First-principles data

zinc-blende InP (F-43m), interstitial P, charge +2, spin 1/2, about C3v symmetry, nucleus: In with 4 P at 2.55 to 2.57 Å, 5.76 Å from the atom with the most spin by r²SCAN on HSE06 geometries (remark: this charge is never the stable one) → net spin on the atom (in its Voronoi cell) 0.011 electrons
diamond cubic silicon, In_Si–Sn_Si, charge 0, spin 1/2, about C3v symmetry, nucleus: Si with 4 Si at 2.34 to 2.36 Å, 7.87 Å from the atom with the most spin, mean of 3 alike by PBEsol on HSE06 geometries → net spin on the atom (in its Voronoi cell) 0.013 electrons